Compound; Case; Functional; Wiberg bond order from Ni to the ligand's phosphoryl O; WBI_min(Ni–OH2); Largest Ni–O(water) Wiberg bond index
[Ni(H2PO4)(H2O)5]⁺ in aqueous solution; "octahedral, triplet, ligand bound by 1 phosphoryl O, protonated at phosphoryl O ×2; ligand, in any protonation state: phosphate"; ωB97M-V/SMD//B3LYP-D4 with no outer waters; 0.19; 0.16; 0.17